Calculated properties

Pr5Ga3 (#140) was studied in r²SCAN, where its ΔHf equals -0.5 eV per atom. Na1.5Li1.5CrF6 garnet was studied in r2SCAN+U, where its m(Cr) equals 2.42 Bohr magnetons.